DFT results

the strontium calcium arsenide SrCa$_2$As$_2$ (space group P-3m1, #164) (biaxially strained by -2.4% in the (0001) plane) was studied in r2SCAN, where its strain normal to the (0001) plane equals 2.504 %.
Within r2SCAN, the rubidium iridium telluride RbIrTe$_2$ (space group P6$_3$/mmc, #194) (constrained to the CsIrTe$_2$ lattice) is found to have a static dielectric constant of 13.
the indium hafnium nitride InHf$_4$N$_4$ (space group I4/m, #87) was studied in HISS, where its volume equals 14 Å³ per atom.
Ge3 Mg2 O8 (space group C2/m, #12) was studied in SevenNet-l3i5 (machine-learned potential), where its volume equals 11 Å³ per atom.
the indium gallium nitride In$_3$GaN$_4$ (space group P-43m, #215) was studied in r2SCAN, where its formation energy equals -0.2 eV per atom.
CdSn intermetallic (space group Pm-3m, #221) was studied in PBEsol+SOC, where its calculated band gap equals 0.0 eV.
Within PBEsol, CuScBiCrO6 (space group Cm) (remark: doubtful) is found to have a volume of 11 Å³ per atom.
In2GaAlSe4 (space group C2) (+3% biaxial strain in the (001) plane) was studied in HSE06, where its calculated smallest direct gap equals 2.268 eV.
As2 In3 P1 (space group I-4m2, #119) was studied in mBJ, where its mean electron effective mass equals 0.06 electron masses.
the calcium osmium arsenide CaOs$_2$As$_2$ (space group I4/mmm, #139) was studied in PBEsol, where its bulk modulus equals 120 GPa.
Within r2SCAN, ScAu4Zn3 (space group P4/mmm) is found to have a density of 12.89 g/cm³, a mean distance to the nearest neighbour of 2.760 Å, a lattice constant a of 4.515 Å, a lattice constant c of 6.504 Å and a mean distance from the Sc site to its 8 nearest neighbours of 2.829 Å.
H1 I2 Pr1 (space group P6$_3$/mmc, #194) was studied in rVV10, where its volume equals 29 Å³ per atom.
Within PBEsol, ZrRhAs (space group F-43m) is found to have a mean electron effective mass of 0.31 electron masses.
the manganese zinc selenide MnZn$_3$Se$_4$ (space group P-43m, #215) was studied in r2SCAN, where its formation energy equals -0.8 eV per atom.
SrLaCuIn intermetallic (space group F-43m, #216) was studied in r2SCAN, where its volume equals 29 Å³ per atom.
the sodium magnesium mercury fluoride Na$_2$MgHgF$_6$ (space group R3, #146) (+0.5% [1-100] uniaxial strain) was studied in r2SCAN (remark: without LO-TO splitting), where its highest zone-center phonon frequency equals 459 cm⁻¹.